According to r2SCAN+rVV10, Ba4IP2 [R-3m, No. 166] has a states at Fermi level of 0.12 per eV per atom and an unenhanced Sommerfeld coefficient of 2.03 mJ/(mol K²).
According to DFT-r2SCAN, Sr3Ag [P4/mmm] has a states at Fermi level of 0.55 per eV per atom and an unenhanced Sommerfeld coefficient of 5.24 mJ/(mol K²).
At the r2SCAN+rVV10 level, FrS2U [P63/mmc, No. 194] shows a states at Fermi level of 0.18 per eV per atom, an unenhanced Sommerfeld coefficient of 1.68 mJ/(mol K²) and a density of 7.09 g/cm³.
According to DFT-r2SCAN, BaMg2Sr3 [P4/mmm, No. 123] has a states at Fermi level of 0.61 per eV per atom and an unenhanced Sommerfeld coefficient of 8.58 mJ/(mol K²).
According to DFT-r2SCAN, CoFeGe2Y [I-4m2, No. 119] has a states at Fermi level of 0.31 per eV per atom and an unenhanced Sommerfeld coefficient of 3.60 mJ/(mol K²).
According to DFT-r2SCAN, SrCa2Al [P4/mmm] has a states at Fermi level of 0.30 per eV per atom and an unenhanced Sommerfeld coefficient of 2.80 mJ/(mol K²).
At the r2SCAN+rVV10 level, Mo2S2Se2Te2W [P3m1, No. 156] shows a states at Fermi level of 0.05 per eV per atom and an unenhanced Sommerfeld coefficient of 0.99 mJ/(mol K²).
At the DFT-r2SCAN level, Ag2BaCa2 [I4/mmm, No. 139] shows a states at Fermi level of 0.50 per eV per atom and an unenhanced Sommerfeld coefficient of 5.85 mJ/(mol K²).
According to DFT-r2SCAN, AgBa6Cu [P-31c, No. 163] has a states at Fermi level of 0.68 per eV per atom and an unenhanced Sommerfeld coefficient of 12.72 mJ/(mol K²).
According to DFT-r2SCAN, CuLi2NpSe4 [P2/m, No. 10] has a states at Fermi level of 0.32 per eV per atom, an unenhanced Sommerfeld coefficient of 5.92 mJ/(mol K²), a formation energy with spin-orbit coupling of -1.123 eV/atom and a states at Fermi level with spin-orbit coupling of 0.32 per eV per atom.
According to DFT-r2SCAN, CuLaSr [Pmma, No. 51] has a states at Fermi level of 0.77 per eV per atom and an unenhanced Sommerfeld coefficient of 5.43 mJ/(mol K²).
According to DFT-r2SCAN, AlAu6Ba12 [Im-3, No. 204] has a states at Fermi level of 0.76 per eV per atom and an unenhanced Sommerfeld coefficient of 34.0 mJ/(mol K²).
At the r2SCAN+rVV10 level, CScY [P3m1, No. 156] shows a states at Fermi level of 0.49 per eV per atom and an unenhanced Sommerfeld coefficient of 3.45 mJ/(mol K²).
According to r2SCAN+rVV10, PdSr8Zn2 [C2/m, No. 12] has a states at Fermi level of 0.77 per eV per atom and an unenhanced Sommerfeld coefficient of 19.9 mJ/(mol K²).
At the DFT-r2SCAN level, Ga3SnY4 [Imm2, No. 44] shows a states at Fermi level of 0.52 per eV per atom and an unenhanced Sommerfeld coefficient of 9.84 mJ/(mol K²).
According to r2SCAN+rVV10, Te2V [P63/mmc, No. 194] has a states at Fermi level of 0.42 per eV per atom and an unenhanced Sommerfeld coefficient of 2.97 mJ/(mol K²).
According to DFT-r2SCAN, BaLa5 [P4/mmm, No. 123] has a states at Fermi level of 0.92 per eV per atom, an unenhanced Sommerfeld coefficient of 13.08 mJ/(mol K²) and a density of 5.47 g/cm³.
At the r2SCAN+rVV10 level, Ba4PdP [P2/m] shows a states at Fermi level of 0.45 per eV per atom and an unenhanced Sommerfeld coefficient of 6.30 mJ/(mol K²).
According to DFT-r2SCAN, MgV4S8 [R-3m] has a states at Fermi level of 0.19 per eV per atom and an unenhanced Sommerfeld coefficient of 6.0 mJ/(mol K²).
At the DFT-r2SCAN level, Ce2Na3PbS6 [C2/m, No. 12] shows a states at Fermi level of 0.88 per eV per atom and an unenhanced Sommerfeld coefficient of 24.7 mJ/(mol K²).
According to DFT-r2SCAN, Ti6ZnSb [Pm-3] has a states at Fermi level of 0.94 per eV per atom and an unenhanced Sommerfeld coefficient of 17.68 mJ/(mol K²).
At the DFT-r2SCAN level, AuSr6Zn [I4/mmm, No. 139] shows a states at Fermi level of 0.59 per eV per atom and an unenhanced Sommerfeld coefficient of 11.04 mJ/(mol K²).
According to DFT-r2SCAN, Sr2CaMg [Imm2] has a states at Fermi level of 1.11 per eV per atom and an unenhanced Sommerfeld coefficient of 10.48 mJ/(mol K²).
At the DFT-r2SCAN level, Ba6RhP [R-3] shows a states at Fermi level of 0.52 per eV per atom and an unenhanced Sommerfeld coefficient of 9.76 mJ/(mol K²).
At the r2SCAN+rVV10 level, CLaSc [Pmmn, No. 59] shows a states at Fermi level of 0.71 per eV per atom and an unenhanced Sommerfeld coefficient of 5.04 mJ/(mol K²).
According to DFT-r2SCAN, Ag3Mn3Se8V [R-3m, No. 166] has a states at Fermi level of 0.37 per eV per atom and an unenhanced Sommerfeld coefficient of 12.9 mJ/(mol K²).
According to DFT-r2SCAN, BaCaGa [C2/m, No. 12] has a states at Fermi level of 0.54 per eV per atom and an unenhanced Sommerfeld coefficient of 3.81 mJ/(mol K²).
According to DFT-r2SCAN, LaY2Al [Immm] has a states at Fermi level of 1.01 per eV per atom and an unenhanced Sommerfeld coefficient of 9.48 mJ/(mol K²).
At the r2SCAN+rVV10 level, Ba6PtAs2 [C2/m] shows a states at Fermi level of 0.29 per eV per atom and an unenhanced Sommerfeld coefficient of 6.21 mJ/(mol K²).
According to DFT-r2SCAN, CuTi2Zr [Immm, No. 71] has a states at Fermi level of 0.92 per eV per atom and an unenhanced Sommerfeld coefficient of 8.68 mJ/(mol K²).
According to r2SCAN+rVV10, BaCu [R-3m, No. 166] has a states at Fermi level of 0.59 per eV per atom and an unenhanced Sommerfeld coefficient of 2.78 mJ/(mol K²).
At the r2SCAN+rVV10 level, C2Y3 [P-3m1, No. 164] shows a states at Fermi level of 0.13 per eV per atom and an unenhanced Sommerfeld coefficient of 1.55 mJ/(mol K²).